Computed values

gas-phase reaction V(OtBu)4 + NH3 → V(NH2)(OtBu)3 + tBuOH; transition-state theory on ωB97M-V//PBE0-D3(BJ) (remark: not checked against measurements; the barrier from the reactants' complex may be much higher); log10 of the rate per molecule in s⁻¹ at a co-reactant partial pressure of 100 Pa and 200 °C -7.4; log10 of the rate per molecule in s⁻¹ at a co-reactant partial pressure of 100 Pa and 300 °C -5.7; log10 of the rate per molecule in s⁻¹ at a co-reactant partial pressure of 100 Pa and 400 °C -4.4
the gas-phase reaction AlHMe2 + H2O → AlMe2(OH) + H2; transition-state theory on ωB97M-V//PBE0-D3(BJ) (remark: not checked against measurements; the reactants first form a complex; the barrier from the reactants' complex may be much higher); log10 of the rate per molecule in s⁻¹ at a co-reactant partial pressure of 100 Pa and 200 °C 5.0; log10 of the rate per molecule in s⁻¹ at a co-reactant partial pressure of 100 Pa and 300 °C 4.6; log10 of the rate per molecule in s⁻¹ at a co-reactant partial pressure of 100 Pa and 400 °C 4.3
gas-phase reaction AlMe2Cl + HF → AlMe2F + HCl; transition-state theory on r²SCAN-D4//PBE0-D3(BJ) (remark: not checked against measurements; the saddle lies below the separated products; the reactants first form a complex; the barrier from the reactants' complex may be much higher; at the collision or kT/h limit); log10 of the rate per molecule in s⁻¹ at a co-reactant partial pressure of 100 Pa and 200 °C 7.0; log10 of the rate per molecule in s⁻¹ at a co-reactant partial pressure of 100 Pa and 300 °C 6.9
gas-phase reaction WBr5 + SiH4 → WHBr4 + SiH3Br; transition-state theory on CCSD(T)//PBE0-D3(BJ) (remark: not checked against measurements; spin-orbit coupling is treated only roughly); log10 of the rate per molecule in s⁻¹ at a co-reactant partial pressure of 100 Pa and 200 °C -3.9; log10 of the rate per molecule in s⁻¹ at a co-reactant partial pressure of 100 Pa and 300 °C -2.7; log10 of the rate per molecule in s⁻¹ at a co-reactant partial pressure of 100 Pa and 400 °C -1.9
the gas-phase reaction CoCp2 + H2 → CoCpH + CpH; transition-state theory on ωB97M(2)//PBE0-D3(BJ) (remark: not checked against measurements; the saddle lies below the separated products; far from the other functionals; a ground state's spin is unsure; the products need a change of spin; oxidative addition wasn't searched); log10 of the rate per molecule in s⁻¹ at a co-reactant partial pressure of 100 Pa and 200 °C -20.6; log10 of the rate per molecule in s⁻¹ at a co-reactant partial pressure of 100 Pa and 300 °C -15.2; log10 of the rate per molecule in s⁻¹ at a co-reactant partial pressure of 100 Pa and 400 °C -11.3
the gas-phase reaction SnBr4 + H2O → SnBr3(OH) + HBr; transition-state theory on ωB97M-V//PBE0-D3(BJ) (remark: not checked against measurements; the barrier from the reactants' complex may be much higher); log10 of the rate per molecule in s⁻¹ at a co-reactant partial pressure of 100 Pa and 200 °C -5.3; log10 of the rate per molecule in s⁻¹ at a co-reactant partial pressure of 100 Pa and 300 °C -3.7; log10 of the rate per molecule in s⁻¹ at a co-reactant partial pressure of 100 Pa and 400 °C -2.6
gas-phase reaction SiI4 + HF → SiFI3 + HI; transition-state theory on ωB97M-V//PBE0-D3(BJ) (remark: not checked against measurements; the barrier from the reactants' complex may be much higher); log10 of the rate per molecule in s⁻¹ at a co-reactant partial pressure of 100 Pa and 200 °C -9.6; log10 of the rate per molecule in s⁻¹ at a co-reactant partial pressure of 100 Pa and 300 °C -7.2; log10 of the rate per molecule in s⁻¹ at a co-reactant partial pressure of 100 Pa and 400 °C -5.5
the gas-phase reaction Si(nPr)(OMe)3 + NH3 → Si(nPr)(NH2)(OMe)2 + MeOH; transition-state theory on ωB97M-V//PBE0-D3(BJ) (remark: not checked against measurements; the barrier from the reactants' complex may be much higher); log10 of the rate per molecule in s⁻¹ at a co-reactant partial pressure of 100 Pa and 200 °C -12.2; log10 of the rate per molecule in s⁻¹ at a co-reactant partial pressure of 100 Pa and 300 °C -9.7; log10 of the rate per molecule in s⁻¹ at a co-reactant partial pressure of 100 Pa and 400 °C -8.0
gas-phase reaction MoOBr3 + H2 → Mo(O)HBr2 + HBr; transition-state theory on CCSD(T)//PBE0-D3(BJ) (remark: not checked against measurements); log10 of the rate per molecule in s⁻¹ at a co-reactant partial pressure of 100 Pa and 200 °C -7.4; log10 of the rate per molecule in s⁻¹ at a co-reactant partial pressure of 100 Pa and 300 °C -5.3; log10 of the rate per molecule in s⁻¹ at a co-reactant partial pressure of 100 Pa and 400 °C -3.9
gas-phase reaction ZrBr4 + HF → ZrFBr3 + HBr; transition-state theory on ωB97M-V//PBE0-D3(BJ) (remark: not checked against measurements; the barrier from the reactants' complex may be much higher); log10 of the rate per molecule in s⁻¹ at a co-reactant partial pressure of 100 Pa and 200 °C 3.1; log10 of the rate per molecule in s⁻¹ at a co-reactant partial pressure of 100 Pa and 300 °C 3.2; log10 of the rate per molecule in s⁻¹ at a co-reactant partial pressure of 100 Pa and 400 °C 3.3
the gas-phase reaction MoCl5 + HF → MoFCl4 + HCl; transition-state theory on r²SCAN-D4//PBE0-D3(BJ) (remark: not checked against measurements; the barrier from the reactants' complex may be much higher); log10 of the rate per molecule in s⁻¹ at a co-reactant partial pressure of 100 Pa and 200 °C 2.0; log10 of the rate per molecule in s⁻¹ at a co-reactant partial pressure of 100 Pa and 300 °C 2.2; log10 of the rate per molecule in s⁻¹ at a co-reactant partial pressure of 100 Pa and 400 °C 2.3
gas-phase reaction Ru(EtCp)(dmpd) + H2 → Ru(EtCp)H + Hdmpd, dmpd: 2,4-dimethylpentadienyl; transition-state theory on ωB97M-V//PBE0-D3(BJ) (remark: not checked against measurements; the saddle lies below the separated products; unsure, as CCSD(T) disagrees; oxidative addition wasn't searched); log10 of the rate per molecule in s⁻¹ at a co-reactant partial pressure of 100 Pa and 200 °C -17.2; log10 of the rate per molecule in s⁻¹ at a co-reactant partial pressure of 100 Pa and 300 °C -13.5; log10 of the rate per molecule in s⁻¹ at a co-reactant partial pressure of 100 Pa and 400 °C -10.9